According to PBEsol, Al on the Si site (Al_Si) (10-fold site) in TiZrGe₂Si₂ (C2, no. 5) (x_Al = 12.5%) has a cell length a of 5.032 Å, a b of 8.589 Å, a lattice constant c of 5.094 Å, a ⟨dNN⟩ (dopant site, 10-fold coordination) of 2.809 Å and a relative change in volume per atom of 0.898 %.

According to r²SCAN+D3(BJ), tetragonal BiOBr (P4/nmm) has a cell length a of 3.918 Å, a lattice constant c of 8.201 Å, a calculated density of 8.043 g/cm^3, a mean NN distance of 2.607 Å and an avg. interlayer spacing of 8.201 Å. As measured, it has a = 3.92, c = 8.09 Å (PbFCl type) and a density of 8.08 g/cm³ (288 K).

At the LDA level, VMnO₄ (Cmcm, no. 63) shows a cell length a of 5.472 Å, a b of 8.116 Å, a lattice constant c of 5.638 Å, a calculated density of 4.506 g/cm^3, a mean NN distance of 1.727 Å and an avg. distance from Mn to its 6 NNs of 1.888 Å.

At the r²SCAN+D3(BJ) level, Cl substituting for S in Hf2SSe2Te (P3m1) (25% Cl) shows a cell length a of 3.752 Å, a lattice constant c of 12.60 Å, a ⟨dNN⟩ (dopant site, 3-fold coordination) of 2.694 Å and a relative change in volume per atom of -0.181 %.

According to PBE, Fe8CN (Fm-3m) has a cell length a of 7.559 Å.

According to r2SCAN, Mn on the Sc site (Mn_Sc) in a sheet of BiScSb₂Se₆ (1 in every 4 substituted) has a cell length a of 3.985 Å, a b of 7.120 Å, a thickness between the outermost atoms of 6.828 Å, a ⟨dNN⟩ (dopant site, 6-fold coordination) of 2.676 Å and a relative change in area per atom of -0.501 %.

According to PBE, Ga₃InP₄ (R3m, no. 160) has a cell length a of 3.971 Å and a lattice constant c of 39.02 Å.

At the PBE level, PdNa₂As₂ (Cmcm, no. 63) shows a cell length a of 5.986 Å, a b of 13.53 Å, a lattice constant c of 5.770 Å, a calculated density of 4.295 g/cm^3, a mean NN distance of 2.722 Å and a shortest nearest-neighbor distance of 2.465 Å.

According to PBE+D3(BJ), Cl substituting for S (site 1 of 4) in InGa3S4 (P3m1) (6.25% Cl) has a cell length a of 3.672 Å, a lattice constant c of 15.55 Å, a ⟨dNN⟩ (dopant site, 3-fold coordination) of 2.598 Å and a relative change in volume per atom of 0.602 %.

At the PBE+D3(BJ) level, MoW₃S₃Se₅ (P3m1, no. 156) shows a cell length a of 3.230 Å and a lattice constant c of 25.07 Å.

At the r2SCAN level, K on the Ba site (K_Ba) in BiAgBa (P6₃/mmc, no. 194) (1 in every 8 substituted) shows a cell length a of 4.947 Å, a lattice constant c of 9.503 Å, a ⟨dNN⟩ (dopant site, 12-fold coordination) of 3.720 Å and a relative change in volume per atom of 0.120 %.

According to PBEsol, Hg on the In site (Hg_In) in InSb (x_Hg = 6.25%) has a cell length a of 6.516 Å, a ⟨dNN⟩ (dopant site, 4-fold coordination) of 2.779 Å and a relative change in volume per atom of -0.284 %.

According to PBEsol, F on the H site (F_H) (14-fold site) in La₂H₅ (I4₁/amd, no. 141) (x_F = 10%) has a cell length a of 5.510 Å, a lattice constant c of 11.28 Å, a ⟨dNN⟩ (dopant site, 14-fold coordination) of 2.625 Å and a relative change in volume per atom of 0.369 %.

At the PBE level, F on the O site (F_O) (site 3 of 8) in Zn₇MgO₈ (Pm, no. 6) (1 in every 16 substituted) shows a cell length a of 5.710 Å, a b of 3.303 Å, a lattice constant c of 10.65 Å, a ⟨dNN⟩ (dopant site, 4-fold coordination) of 2.198 Å and a relative change in volume per atom of 1.974 %.

At the PBEsol level, Cu on the Fe site (Cu_Fe) (site 3 of 4) in Ni₃Co₄Fe₇ (P4/mmm, no. 123) (x_Cu = 14.3%) shows a cell length a of 2.844 Å, a lattice constant c of 19.02 Å, a ⟨dNN⟩ (dopant site, 14-fold coordination) of 2.590 Å and a relative change in volume per atom of -0.076 %.

According to PBEsol, Zr on the Hf site (Zr_Hf) (site 1 of 2) in Hf₂GeSiO₈ (I4̄, no. 82) (1 in every 4 substituted) has a cell length a of 4.785 Å, a lattice constant c of 10.43 Å, a ⟨dNN⟩ (dopant site, 8-fold coordination) of 2.200 Å and a relative change in volume per atom of 0.499 %.